compound; symmetry; system; method; r2SCAN molecular adsorption energy of NH3 [eV]
rhombohedral Ga4Al12GeAs15; R3m; (10-11) slab; r²SCAN; -1.63